PuCu$_{6}$Al$_{6}$ [Immm, No. 71] was studied in r2SCAN, where its Bader volume averaged over Pu sites equals 20.8 Å³, its Bader volume averaged over Cu sites equals 16.0 Å³ and its Bader volume averaged over Al sites equals 11.7 Å³.

Within r²SCAN+U shifted to the HSE06 gap, Ca$_{2}$CrTa$_{2}$O$_{8}$ [P$\bar{1}$, No. 2] is found to have a photon energy hν at the 1 per micron onset of direct absorption of 3.55 eV, a calculated excess of the optical onset over the energy gap of 0.03 eV, a photon energy hν at the 10 per micron onset of direct absorption of 4.35 eV, an optical absorption coefficient for vertical transitions at a wavelength of 589 nm of 0.00 per μm and a theoretical maximum power conversion efficiency of a 0.5 μm thick solar cell from direct absorption of 0.6 %.

AuInAs$_{2}$ [C2/m, No. 12] was studied in r2SCAN (remark: metallic, and in good metals electrons carry most of the heat), where its Pugh's ratio B/G equals 2.02, its longitudinal elastic wave velocity (v$_{l}$) equals 3.37 km s⁻¹, its transverse wave speed c$_{T}$ equals 1.84 km s⁻¹, its average sound velocity equals 2.05 km s⁻¹, its Θ$_{D}$ equals 217 K and its κ$_{L}$,min equals 0.49 W/mK.

Ti$_{4}$AuInC$_{2}$ [P$\bar{6}$m2, No. 187] was studied in r2SCAN, where its shear elastic modulus equals 81.8 GPa, its Young's modulus equals 208 GPa, its ν equals 0.27, its D$_{calc}$ equals 7.59 g/cm³, its bulk modulus under hydrostatic loading equals 152 GPa and its A^U equals 0.28.